| crystal | functional | remark | E(substitutional C) − E(most stable C state there) [eV] | E(C_i) − E(most stable C state there) [eV] |
|---|---|---|---|---|
| C migration in bulk Rh | RPBE | the same calculation in r2SCAN missed its lab check | 1.27 | 0.00 |